Q: What does PET-OMAD-S (machine-learned potential) give for tetragonal CuGa2PSe2 [I-4m2]?
A: The volume is 21.0 Å³/atom.

Task: estimate the PBEsol result for monoclinic Ta8Nb3 [C2/m] ((001)-plane biaxial strain: -3%).
Answer: volume 17.2 Å³/atom

Task: estimate the rev-vdW-DF2 result for monoclinic Pd2TeSe3 [Pc].
Answer: volume 21.2 Å³/atom

Task: estimate the MACE-MPA-0 (machine-learned potential) result for Zr3NiLiCuAl3 [P-62c] (at 3 GPa).
Answer: volume 16.1 Å³/atom